Simulation summary

the H interstitial at SiO2/4H-SiC interfaces on the two polar faces (4.7 Å into the 4H-SiC from interface 2, the C face, (000-1), of 4H-SiC against SiO2, bonded to 1 C + 1 Si at charge +1, bonded to 3 Si at charge -1) was studied in hybrid DFT (HSE06) (remark: one site in one model; this method missed its lab check), where its thermodynamic transition level ε(+1/-1) relative to the 4H-SiC valence band maximum equals 1.80 eV, its +1/-1 charge-transition level with respect to the 4H-SiC CBM, positive below it equals 1.34 eV, its +1/-1 trap level above the valence band edge of amorphous SiO2 equals 4.22 eV and its CTL (+1/-1) depth below the a-SiO2 CBM equals 3.25 eV.